When the 121Sb Mössbauer spectrum of Ba6Bi2SbN (P21/c) is calculated with r²SCAN+rVV10, the Sb isomer shift δ (vs. InSb) is 0.92 mm/s, the nuclear quadrupole coupling constant of antimony is -2.65 mm/s, the EFG Vzz (Sb) is 6.04 ×10²¹ V/m² and the Sb quadrupolar asymmetry parameter ηQ is 0.56. We ran DFT (r2SCAN) on the Mössbauer hyperfine parameters of 121Sb in Ni8Si2Sb (C2/m) and found that its Sb isomer shift δ (vs. InSb) is 2.99 mm/s, its nuclear quadrupole coupling constant of antimony is -7.53 mm/s, its EFG Vzz (Sb) is 17.2 ×10²¹ V/m² and its Sb quadrupolar asymmetry parameter ηQ is 0.42. When the Mössbauer hyperfine parameters of 121Sb in CsRb2Sb2Br9 (P-3m1) is calculated with r²SCAN+rVV10, the Sb isomer shift δ (vs. InSb) is -8.66 mm/s, the nuclear quadrupole coupling constant of antimony is 1.75 mm/s, the EFG Vzz (Sb) is -3.99 ×10²¹ V/m² and the Sb quadrupolar asymmetry parameter ηQ is 0.00. We ran DFT (r2SCAN) on the Mössbauer hyperfine parameters of 121Sb in Ti10Al3Sb3 (P-62m) and found that its Sb isomer shift δ (vs. InSb) is 2.27 mm/s, its nuclear quadrupole coupling constant of antimony is 5.02 mm/s, its EFG Vzz (Sb) is -11.4 ×10²¹ V/m² and its Sb quadrupolar asymmetry parameter ηQ is 0.90. When the Mössbauer hyperfine parameters of 121Sb in SbSeBr (Pnma) is calculated with r²SCAN+rVV10, the Sb isomer shift δ (vs. InSb) is -6.68 mm/s, the nuclear quadrupole coupling constant of antimony is 8.87 mm/s, the EFG Vzz (Sb) is -20.2 ×10²¹ V/m² and the Sb quadrupolar asymmetry parameter ηQ is 0.12. We ran r²SCAN+rVV10 on the Mössbauer hyperfine parameters of 121Sb in TlMnSbCl6 (P312) and found that its Sb isomer shift δ (vs. InSb) is -10.79 mm/s, its nuclear quadrupole coupling constant of antimony is -0.21 mm/s, its EFG Vzz (Sb) is 0.47 ×10²¹ V/m² and its Sb quadrupolar asymmetry parameter ηQ is 0.03. When the 121Sb Mössbauer spectrum of SrMgSbF (P4/nmm) is calculated with DFT (r2SCAN), the Sb isomer shift δ (vs. InSb) is 1.24 mm/s, the nuclear quadrupole coupling constant of antimony is -0.79 mm/s, the EFG Vzz (Sb) is 1.81 ×10²¹ V/m² and the Sb quadrupolar asymmetry parameter ηQ is 0.00. When the Mössbauer hyperfine parameters of 121Sb in Na2TlSbF6 (R3) is calculated with DFT (r2SCAN), the Sb isomer shift δ (vs. InSb) is -7.20 mm/s, the nuclear quadrupole coupling constant of antimony is 10.95 mm/s, the EFG Vzz (Sb) is -25.0 ×10²¹ V/m² and the Sb quadrupolar asymmetry parameter ηQ is 0.00. We ran r²SCAN+rVV10 on the Mössbauer hyperfine parameters of 121Sb in RbCdSb (P6_3/mmc) and found that its Sb isomer shift δ (vs. InSb) is 0.95 mm/s, its nuclear quadrupole coupling constant of antimony is 7.85 mm/s, its EFG Vzz (Sb) is -17.9 ×10²¹ V/m² and its Sb quadrupolar asymmetry parameter ηQ is 0.00. When the Mössbauer hyperfine parameters of 121Sb in AgSbS2 (P2_1/m) is calculated with r²SCAN+rVV10, the Sb isomer shift δ (vs. InSb) is -5.40 mm/s, the nuclear quadrupole coupling constant of antimony is 9.49 mm/s, the EFG Vzz (Sb) is -21.6 ×10²¹ V/m² and the Sb quadrupolar asymmetry parameter ηQ is 0.15. We ran DFT (r2SCAN) on the Mössbauer hyperfine parameters of 121Sb in Zr5MnSb2 (I4/mcm) and found that its Sb isomer shift δ (vs. InSb) is 2.15 mm/s, its nuclear quadrupole coupling constant of antimony is 5.13 mm/s, its EFG Vzz (Sb) is 11.7 ×10²¹ V/m² and its Sb quadrupolar asymmetry parameter ηQ is 0.97. We ran DFT (r2SCAN) on the Mössbauer hyperfine parameters of 121Sb in Ag5Sb (Cmmm) and found that its Sb isomer shift δ (vs. InSb) is -1.29 mm/s, its nuclear quadrupole coupling constant of antimony is -2.11 mm/s, its EFG Vzz (Sb) is 4.80 ×10²¹ V/m² and its Sb quadrupolar asymmetry parameter ηQ is 0.00. When the Mössbauer hyperfine parameters of 121Sb in Sc5Ge2Sb2 (Cmce) is calculated with DFT (r2SCAN), the Sb isomer shift δ (vs. InSb) is 1.35 mm/s, the nuclear quadrupole coupling constant of antimony is 1.80 mm/s, the EFG Vzz (Sb) is -4.10 ×10²¹ V/m² and the Sb quadrupolar asymmetry parameter ηQ is 0.55. We ran r²SCAN+rVV10 on the 121Sb Mössbauer spectrum of Ba2Au2Sb (C2/m) and found that its Sb isomer shift δ (vs. InSb) is 0.68 mm/s, its nuclear quadrupole coupling constant of antimony is 8.09 mm/s, its EFG Vzz (Sb) is -18.5 ×10²¹ V/m² and its Sb quadrupolar asymmetry parameter ηQ is 0.27. When the Mössbauer hyperfine parameters of 121Sb in CaYSb (I4/mmm) is calculated with r²SCAN+rVV10, the Sb isomer shift δ (vs. InSb) is 1.87 mm/s, the nuclear quadrupole coupling constant of antimony is 0.63 mm/s, the EFG Vzz (Sb) is -1.44 ×10²¹ V/m² and the Sb quadrupolar asymmetry parameter ηQ is 0.00. We ran DFT (r2SCAN) on the Mössbauer hyperfine parameters of 121Sb in Ba2Pt4Ga3Sb (P-4m2) and found that its Sb isomer shift δ (vs. InSb) is 0.96 mm/s, its nuclear quadrupole coupling constant of antimony is 5.19 mm/s, its EFG Vzz (Sb) is -11.8 ×10²¹ V/m² and its Sb quadrupolar asymmetry parameter ηQ is 0.00.